amorphous InGaZnO$_4$ generated with a cooling rate of 270 K/ps, Zn atom (bonded to 5 O at 1.95 to 2.13 Å), quenched sample no. 6, free of defects
functional: r²SCAN
remark: such values missed their lab check; a learned potential made the glass
C_Q (e²qQ/h) of ⁶⁷Zn: 27.0 MHz
EFG tensor asymmetry: 0.35